{"compound": "TiN(100) (bare) versus OH-terminated a-SiO2 at 4.1 per nm²", "system": "initial uptake of tricarbonyl(1,3-cyclohexadiene)ruthenium after the inhibitor butanethiol (100 Pa; a full layer wherever it stays), p_precursor = 10 Pa", "method": "transition-state theory on r²SCAN+rVV10 (no better than guessing on published processes)", "remark": "this method missed its lab check on sticking probabilities; first steps on ideal surfaces, not a film's selectivity; one patch of a glass that a learned potential made; the limits are for a further step that takes 1 s or no time; the slab has a lower form; this approach missed its lab check on selectivity; uptake on SiO2 may be too low; uptake on TiN(100) is rough", "lower limit of the base-10 logarithm of the rate of uptake on TiN(100) relative to that on SiO2 at 150 °C": -60.9, "lower limit of the base-10 logarithm of the rate of uptake on TiN(100) relative to that on SiO2 at 250 °C": -49.3, "lower limit of the base-10 logarithm of the rate of uptake on TiN(100) relative to that on SiO2 at 350 °C": -41.4, "log10 of the TiN(100)/SiO2 uptake rate ratio, upper limit, at 150 °C": -53.1, "log10 of the TiN(100)/SiO2 uptake rate ratio, upper limit, at 250 °C": -40.6, "log10 of the TiN(100)/SiO2 uptake rate ratio, upper limit, at 350 °C": -34.3}